Computed values

β-Si3N4(0001) with surface densities of 6.0 nm⁻² for NH2 and 6.0 nm⁻² for NH, band of the N-H stretch of weakly hydrogen-bonded NH bonded to two Si (2 modes per cell) at the reacting site before the step Ru(dmbd)(CO)3 → Ru(dmbd)(CO)2* + CO (dmbd = 2,3-dimethylbutadiene), simulation cell of 1.5 nm²
functional: GGA-PBEsol
mean length of the stretching bonds: 1.040 Å

α-cristobalite SiO2(101) surface with 4.9 single silanol groups per nm², band of the Si-O stretch of OH bonded to Si (mixed with the bend of OH bonded to Si; motion of the slab's own bonds; the higher in wavenumber of 2 such; 2 modes per cell) at the reacting site after the step O-Ru(C5H5)* + H2O + H2O → O-Ru(OH)* + CpH + H2O (earlier: RuCp2 binds at O-H and loses Cp as CpH), simulation cell of 1.6 nm²
functional: r2SCAN+rVV10
remark: the product may have lower forms
mean length of the stretching bonds: 1.624 Å
Cartesian force constant between the bond's two atoms (along the bond): 26.7 eV/Å²
share of the named motion in the band: 65 %

hydroxylated m-HfO2(-111) with 2.3 terminal and 2.3 bridging OH groups per nm², band of the O-H stretch of hydrogen-bonded OH bonded to two Hf (the higher in wavenumber of 2 such; one mode per cell) at the reacting site after the step O-H* + Si2Cl6 → O-Si(SiCl3)Cl2* + HCl (SiCl3 = trichlorosilyl), simulation cell of 1.3 nm²
functional: rev-vdW-DF2
remark: the product may have lower forms
mean length of the stretching bonds: 0.993 Å

pristine Ru(0001) slab, band of the C-O stretch of O bonded to C and Ru (the higher in wavenumber of 2 such; one mode per cell) at the reacting site after the step W(CO)6 → W(CO)5* + CO*, simulation cell of 1.0 nm²
functional: rev-vdW-DF2
remark: the product may have lower forms
mean length of the stretching bonds: 1.230 Å

amorphous InGaZnO4 with a surface OH density of 6.9 nm⁻², band of the O-H stretch of hydrogen-bonded OH bonded to Ga and In (one mode per cell) at the reacting site after the step O-AlCl2* + H2O → O-AlCl(OH)* + HCl (earlier: AlCl3 monomer binds at O-H and loses Cl as HCl), simulation cell of 1.2 nm²
functional: r2SCAN+rVV10
remark: one small patch, and a learned potential made the glass; the product may have lower forms
mean length of the stretching bonds: 0.989 Å
hydrogen-bond length from H to O: 1.70 Å

hydroxylated α-Al2O3(1-102) surface with 4.1 terminal and 4.1 bridging OH groups per nm², band of the O-H stretch of OH bonded to Al (one mode per cell) at the reacting site before the step O-H* + SiMe3(NMe2) → O-SiMe3* + HNMe2, simulation cell of 1.2 nm²
functional: rev-vdW-DF2
mean length of the stretching bonds: 0.969 Å

bare Mo(110), band of the Mo-C stretch of C bonded to three Mo, O and Ru (one mode per cell) at the reacting site after the step Ru(dmbd)(CO)3 → Ru(dmbd)(CO)2* + CO* (dmbd = 2,3-dimethylbutadiene), 1.1 nm² cell
functional: r2SCAN+rVV10
remark: the product may have lower forms
mean length of the stretching bonds: 2.187 Å
Cartesian force constant between the bond's two atoms (along the bond): 3.8 eV/Å²
share of the named motion in the band: 23 %

p(2×2) asymmetric-dimer phase of bare Si(100), band of the Si-Cl stretch of Cl bonded to Si (one mode per cell) at the reacting site after the step SiMe3Cl → SiMe3* + Cl*, simulation cell of 1.2 nm²
functional: GGA-PBEsol
remark: the product may have lower forms
mean length of the stretching bonds: 2.097 Å